Simulation summary

According to r²SCAN, Ti₅NiN [No. 63] has an average volume per atom of 14.4 Å³/atom. According to r2SCAN+rVV10, ZnSbCl₇ [No. 2] has an average volume per atom of 24.9 Å³/atom.